First-principles data

[DFT (PBE)] In2PSb (space group R3m, no. 160), (11-20) surface plane, 4.4 Å thick layer: ionization energy = 4.94 eV
[PBE+D3(BJ)] bismuth sulfide (Bi2S3), freestanding sheet: ionization energy = 6.44 eV
[HSE06@PBE] CsBiF6, (11-20) film, about 8 Å thick, with Br for the outermost F: ionization energy = 8.66 eV
[DFT (PBE)] ZnO (space group P42/mnm), (100) surface, 5.6 Å film: ionization energy = 5.42 eV; vs measured: ZnO (P63mc): ionisation energy = 7.82 eV (photoemission threshold)
[HSE06@PBE] TaAgS3 (space group Pnma, no. 62), (001) surface plane, 6.1 Å thick layer: ionization energy = 6.25 eV
[DFT-LDA] cesium hexafluorozirconate (Cs2ZrF6) (space group P-3m1, no. 164), (10-10) surface plane, 16.1 Å thick layer: ionization energy = 7.62 eV
[PBEsol+D3(BJ)] 2H-zinc selenide, (10-10) surface plane, 10.5 Å thick layer: ionization energy = 5.72 eV; vs measured: ZnSe (F-43m): ionisation energy = 6.7 eV (sum of band gap and electron affinity)
[DFT-LDA] ScYN2 (space group C2/m, no. 12), (010) surface plane, 8.3 Å thick layer: ionization energy = 2.81 eV
[HSE06@PBE] NaK2Cl3 (space group P-3m1, no. 164), (11-20) surface plane, 6.5 Å thick layer: ionization energy = 6.80 eV
[DFT (PBE)] AlScYN3 (space group P3m1, no. 156), (11-20) surface plane, 6.4 Å thick layer: ionization energy = 3.40 eV
[MS2] gallium nitride (GaN), (110)-cut slab, around 11 Å in thickness: ionization energy = 5.91 eV
[DFT (PBE)] LiBSe2 (space group P3m1, no. 156), (11-20) surface plane, 7.0 Å thick layer: ionization energy = 4.72 eV
[HSE06@PBE] BiSrS2F (space group P4/nmm, no. 129), freestanding sheet, 1L: ionization energy = 5.37 eV
[r2SCAN meta-GGA] Al2PAs (space group R3m, no. 160), (11-20) surface plane, 11.8 Å thick layer: ionization energy = 5.79 eV
[BLYP] ZrO2 (space group P42/nmc), (100) surface, 3.6 Å film: ionization energy = 6.08 eV
[RPBE] magnesium oxide (MgO), (110)-cut slab, around 10 Å in thickness: ionization energy = 4.48 eV